First-principles data

6H-SiC in #186 (P63mc (form 2) before relaxation) was studied in optB88-vdW (remark: doubtful: it includes the strain energy of another functional's geometry), where its energy per atom referenced to the R3m structure equals 0.13 meV atom⁻¹.